Computed values

We ran RPBE//rev-vdW-DF2 on CH3CH(CH3)CH(CH3)CH3* → CH3CH(CH3)C(CH3)CH3* + H* on Ru(10-15) (remark: the reactant is unbound in this method, so this means little) and found that its activation barrier from the adsorbed reactant is 0.80 eV.
When stepped Mo(110) with a single Mo adatom and a close-packed step having W at every second edge position is calculated with transition-state theory on PBEsol with r2SCAN+rVV10's prefactor (remark: the same calculation in r2SCAN+rVV10 missed its lab check on barriers; the added element's arrangement is assumed), the rate per path of descending the step by a hop (25 °C) is 4.5e-17 s⁻¹, the rate per path of descending the step by a hop (100 °C) is 2.6e-11 s⁻¹, the rate per path of descending the step by a hop (250 °C) is 9.9e-05 s⁻¹ and the rate per path of descending the step by a hop (400 °C) is 0.43 s⁻¹.
We ran DD-PBE0 on V_O defect in amorphous Ga2O3 (averaged over sites) (remark: a learned potential made the glass; not checked against measurements) and found that its transition level below conduction band (+2/0) is 1.10 eV, its transition level below conduction band (+2/0, after any downhill hop at each charge) is 0.90 eV and its transition level below conduction band (+2/0, with both charges kept at one site) is 1.27 eV.
When a Zn atom (bonded to 4 O at 1.89 to 2.07 Å) in amorphous InGaZnO4 with a low mass density of 4.75 g cm⁻³ (no defects, quench #4) is calculated with r2SCAN with semicore states (remark: such values missed their lab check; a learned potential made the glass), the quadrupole coupling C_Q of ⁶⁷Zn is -20.7 MHz.
When layered hexagonal Al0.75Sc0.25N alloyed with La (4.17% of the cation sublattice), flat layers imposed (zero external stress, random alloy modelled by one Al34Sc12La2N48 SQS) is calculated with r²SCAN (remark: not checked against measurements), the lattice constant a is 3.446 Å and the lattice constant c is 4.333 Å.
When Al(CH3CH(CH2)CH3)Cp adsorbed on Al-terminated RuAl(100) is calculated with r2SCAN+rVV10//rev-vdW-DF2 (remark: the same calculation in rev-vdW-DF2 missed its lab check), the formation energy (against Al(s), CH4(g) and H2(g)) is 8.29 eV.
We ran r2SCAN+rVV10 on one Xe atom in SiO2 with an amorphous structure (guest at the saddle point in one glass model's migration bottleneck, inside a ring with 9 Si and 9 O members, centred 2.21 Å from the nearest atom before gas insertion, tightest contact Xe to O 2.81 Å) (remark: a learned potential made the glass) and found that its Bader charge of Xe is 0.06 e, its largest displacement of an atom of the glass is 0.72 Å and its strain energy of the glass is 1.39 eV.
When the aqueous cleavage of the Si-Ge bond of SiH2(GeH3)-GeH3 (a cluster model of SiGe) by OH⁻ (3 further explicit waters, etchant at 1 mol/L, associative path) is calculated with DLPNO-CCSD(T)/CBS//B3LYP-D4 plus ωB97M-V/SMD solvation (remark: this method missed its lab check), the Gibbs energy of the reactant complex relative to the separated reactants (25 °C) is 31.2 kJ/mol, the Gibbs energy of the first transition state relative to the separated reactants (Si-O forms, 25 °C) is 58.9 kJ/mol, the Gibbs energy of the first intermediate relative to the separated reactants (adduct, 25 °C) is 25.6 kJ/mol, the Gibbs energy of the second intermediate relative to the separated reactants (with the bond broken and a new group on the center, 25 °C) is 17.3 kJ/mol, the Gibbs energy of the third transition state relative to the separated reactants (H transfer, 25 °C) is 26.0 kJ/mol and the Gibbs energy of the product complex relative to the separated reactants (25 °C) is -58.7 kJ/mol.
When the reaction HfCpCl3 → Hf(C5H5)Cl2* + Cl* (HfCpCl3 = trichloro(cyclopentadienyl)hafnium) at a full inhibitor layer of acetylacetone (enol) (bound by Hacac → C5H7O2* + ½ H2; 2.7 per nm²) on clean copper (111) surface (supercell area 1.48 nm², p_gas = 10 Pa) is calculated with transition-state theory on rev-vdW-DF2//r2SCAN+rVV10 (remark: not checked against measurements; a higher saddle may lie on the way; the inhibitors move aside, over an unknown barrier; the product can fall back, so it assumes a further step that takes 1 s; with estimated vibrations), the log10 of the net rate per site in s⁻¹, ignoring competing reactions (150 °C) is -15.6, the log10 of the net rate per site in s⁻¹, ignoring competing reactions (250 °C) is -15.3 and the log10 of the net rate per site in s⁻¹, ignoring competing reactions (350 °C) is -15.0.
We ran PBE0-D3(BJ)//ωB97X-D3(BJ) on the gas-phase dissociative ionization e⁻ + SiCl2(OSiH3) → SiCl2 + SiH3O⁺ (rearranged) + 2 e⁻ (remark: not checked against measurements) and found that its thermochemical threshold energy at 0 K is 10.07 eV.
We ran r2SCAN-D4//ωB97X-D3(BJ) on the gas-phase ion-pair formation e⁻ + ZrCl3(NEt2) → ZrCl3⁻ + NEt2⁺ (rearranged) + e⁻ (remark: not checked against measurements; a ground state's spin is unsure) and found that its thermochemical threshold energy at 0 K is 7.67 eV.
We ran r²SCAN on V_{In}-N_{O} in bixbyite In2O3 [Ia-3] (q = +4, point group C1) (remark: further local modes may be missing) and found that its mean distance from N to 2 O neighbours (for the defect's N) is 1.234 Å and its net spin moment is 0 μB.
We ran r2SCAN-D4/SMD//B3LYP-D4 with no outer waters on the aqueous conversion of [MoO3(C6H4NO2)(H2O)]⁻ (distorted octahedral, singlet, ligand bound by 1 carboxyl O and 1 ring N) to [MoO3(C6H4NO2)]⁻ (trigonal bipyramidal, singlet, ligand bound by 1 carboxyl O and 1 ring N) (balanced by liquid water; ligand, in any protonation state: picolinate) (remark: not checked against measurements) and found that its standard Gibbs energy change at 25 °C is -2.9 kJ/mol.
When tetragonal (P42/nmc) Hf0.5Zr0.5O2 with Pb on 6.25% of the cation sites and compensating vacancies on 3.12% of the O sites (stress-free, one quasi-random Hf15Zr15Pb2O62 cell) is calculated with LDA (remark: the same calculation in r2SCAN+rVV10 missed its lab check; the tetragonal cell is distorted, and is tetragonal only on average), the mean static permittivity (at fixed strain) is 29.3, the lowest principal static permittivity (at fixed strain) is 25.7, the middle principal static permittivity (at fixed strain) is 27.8 and the highest principal static permittivity (at fixed strain) is 34.4.
When a C atom (in C4H9S; bonded to 2 H, C and S) of reacted BuSH (split into C4H9S (on Zr) and H (on O)) on hydroxylated monoclinic ZrO2(-111), with 4.5 bridging OH per nm² (coverage 0.75 per nm²) is calculated with HSE06 ΔSCF on r2SCAN+rVV10 geometries (remark: its lab check passed, but had no case like this; other products may be lower), the core-level C 1s binding energy (from the vacuum level of the adsorbate-free surface, calibrated to one measured line) is 289.37 eV.
When the gas-phase reaction HfCpH3 → HfCpH2 + H is calculated with PBE0-D3(BJ) (remark: not checked against measurements), the bond dissociation enthalpy at 298 K is 318.5 kJ/mol and the reaction entropy at 298 K and 1 bar is 140 J/(mol K).
When the reaction Hf(acac)* + Hacac(g) → Hf(acac)2* + H* (on O) at a top Hf atom (originally bonded to 6 O) on clean m-HfO2(-111) (1.31 nm² supercell) is calculated with ωB97M-V//r2SCAN+rVV10 (remark: not checked against measurements; a state may be metastable; crowded by its periodic images), the reaction energy of the ligand's uptake is -2.45 eV.
We ran rev-vdW-DF2//r2SCAN+rVV10 on phenol adsorbed on β-Si3N4(0001) with 6.0 NH2 and 6.0 NH per nm² (not dissociated, surface concentration 0.67E14 cm-2) (remark: not checked against measurements) and found that its adsorption energy (negative if bound) is -0.69 eV.
When the reaction Mo(cht)(CO)3 → Mo(cht)(CO)2* + CO* (Mo(cht)(CO)3 = tricarbonyl(cycloheptatriene)molybdenum) on bare W(110) (1.13 nm² cell) is calculated with optB88-vdW//r2SCAN+rVV10 (remark: not checked against measurements), the reaction energy (from the separated reactants to the adsorbed products, with the surface annealed) is -5.63 eV.
When a 4-atom Mo cluster on the bare, p(2×2)-reconstructed Si(100) surface with buckled dimers (most favorable stacked or standing-up configuration) is calculated with r2SCAN+rVV10 (remark: an atom lies within the surface), the shortest Mo-Mo distance within the cluster is 2.33 Å, the shortest distance to a surface Si atom is 2.45 Å, the net Bader charge on the cluster is 1.29 e, the net Hirshfeld spin moment on the cluster is 0.7 μB and the adhesion energy against the free cluster frozen in this shape (positive if bound) is 13.01 eV.
We ran B2GP-PLYP-D3(BJ)//ωB97X-D3(BJ) on gaseous NbOCl⁻ (quartet, anion of: chlorooxoniobium) (remark: the doublet is spin-contaminated, so the true gap may differ much) and found that its electronic energy of the doublet relative to the quartet is 0.27 eV.
When the gas-phase reaction Rh(hfac)(CO)2 → Rh(CO)2 + hfac (hfac: hexafluoroacetylacetonate) is calculated with r2SCAN+rVV10//PBE0-D3(BJ) (remark: not checked against measurements), the reaction enthalpy at 298 K is 440.6 kJ/mol.
When N on O's site next to N on O's site in alpha-Al2O3 [R-3c] (charge +2, spin 1, about C1 symmetry, nucleus: Al with 5 O at 1.83 to 1.98 Å and 1 N at 2.12 Å, 2.9 Å from the atom with the most spin) is calculated with HSE (remark: the isotropic part lacks core polarization), the principal ²⁷Al hyperfine value (smallest in size) is 15.1 MHz, the principal ²⁷Al hyperfine value (middle in size) is 15.3 MHz and the principal ²⁷Al hyperfine value (largest in size) is 25.5 MHz.
When F_{i}-P_{C} in 4H-SiC (lowest-energy configuration for each charge state) is calculated with HSE (remark: not checked against measurements), the relaxation volume (charge 0) is 19.6 Å³, the slope of the formation energy with tensile biaxial strain in the (001) plane (charge 0) is -499 meV/%, the slope of the formation energy with tensile strain under uniaxial stress along [100] (charge 0, minimum over orientations) is -203 meV/% and the slope of the formation energy with tensile strain under uniaxial stress along [100] (charge 0, maximum over orientations) is -187 meV/%.